Calculated properties

Calculations on a Si substitutional on Al in Cd4Al6O12Te in I-43m, No. 217 (1 in 12) with HSE06 hybrid DFT (remark: doubtful: the moment doesn't fit the electron count, so bands are partly filled on this k-mesh) yield a calculated largest eigenvalue gap in the neighborhood of the Fermi level of 3.409 eV, a calculated occupied-unoccupied gap of 0.000 eV, a total magnetization of the cell of 0.750 μ_B and a largest local spin magnetic moment μ_spin of 0.024 μ_B.

Calculations on a N substitutional on O (next to 1 Ga and 3 Sn) in CuSn2GaO4 in C2/m, No. 12 (1 in 16) with LDA+U yield a calculated largest eigenvalue gap in the neighborhood of the Fermi level of 1.068 eV and a calculated occupied-unoccupied gap of 0.000 eV.

With rVV10, we obtain for CuSe2Br in P21/c, No. 14 a calculated largest eigenvalue gap in the neighborhood of the Fermi level of 0.551 eV and a calculated occupied-unoccupied gap of 0.551 eV.

Calculations on a Se substitutional on S in Sr2SnO2S2 in C2/m, No. 12 (1 in 8) with TASK yield a calculated largest eigenvalue gap in the neighborhood of the Fermi level of 3.414 eV and a calculated occupied-unoccupied gap of 3.414 eV.

With PBE0, we obtain for CaTl2O4 in Cmcm, No. 63 a calculated largest eigenvalue gap in the neighborhood of the Fermi level of 1.715 eV and a calculated occupied-unoccupied gap of 1.715 eV.

Calculations on a neutral vacant I site (next to 2 Mg and 1 V) in a sheet of MgVI4 (36-atom cell) with HSE06 hybrid DFT yield a calculated largest eigenvalue gap in the neighborhood of the Fermi level of 1.430 eV, a calculated occupied-unoccupied gap of 1.430 eV, a total magnetization of the cell of 19 μ_B and a largest local spin magnetic moment μ_spin of 3.139 μ_B.

With r2SCAN meta-GGA, we obtain for a Ge substitutional on O (next to 2 Sc and 1 Ta) in wolframite-type scandium tantalate (1 in 16) a calculated largest eigenvalue gap in the neighborhood of the Fermi level of 1.699 eV and a calculated occupied-unoccupied gap of 0.728 eV.

Calculations on a Zn substitutional on Al in aluminum niobate in P2/c, No. 13 (1 in 8) with HSE06 hybrid DFT yield a calculated largest eigenvalue gap in the neighborhood of the Fermi level of 4.426 eV, a calculated occupied-unoccupied gap of 0.023 eV, a total magnetization of the cell of 1 μ_B and a largest local spin magnetic moment μ_spin of 0.108 μ_B.